First-principles data

According to HSE06, Li1 Mg1 Na1 Se4 Zr1 in P2/m has a volume per atom of 22 Å^3/atom. At the PET-OMat-S (machine-learned potential) level, C4 Co3 Nb1 in Pm-3m shows a volume per atom of 9 Å^3/atom. At the PBEsol level, Al5 Ga1 In2 P6 Sb2 in Pm shows a volume per atom of 24 Å^3/atom. According to SevenNet-0 (machine-learned potential), Ca1 I4 Li2 in C2/m has a volume per atom of 38 Å^3/atom.